Simulation summary

When CaPd3Au [Imma] is calculated with r2SCAN, the reflectance at a wavelength of 450 nm is 51 %, the reflectance at a wavelength of 550 nm is 57 %, the reflectance at a wavelength of 633 nm is 57 % and the reflectance at a wavelength of 650 nm is 57 %.